Simulation summary

## Fe_5 cluster supported on a WS2 monolayer, lowest form found, unreacted with the surface
PBEsol results
remark: the same calculation in r2SCAN+rVV10 missed its lab check; rests on an intact structure that is metastable against reacting with the surface
energy to split into adsorbed clusters of 3 and 2 atoms: 2.08 eV